Computed values

ordered Zr₀.₂₅Hf₀.₂₅Ti₀.₅Si in Pmmm / DFT (r2SCAN) / theoretical VBM–CBM gap 0.00 eV
ordered In₀.₅Al₀.₅Sb in R3m / HSE06@PBE / theoretical VBM–CBM gap 1.06 eV
chalcopyrite cadmium germanium phosphide in I4̄2d, uniaxially strained by +0.75% along [100] / DFT (PBEsol) / theoretical VBM–CBM gap 0.78 eV; vs experiment: unstrained CdGeP2 (I-42d): band gap = 1.8 eV
Co9S8 in Fm-3m / TPSS / theoretical VBM–CBM gap 0.00 eV; vs experiment: band gap = 0 eV (metallic, no gap)